{"compound": "Zr2CoRh", "space_group": "P4/mmm", "method": "HSE06", "volume [Å³/atom]": 17}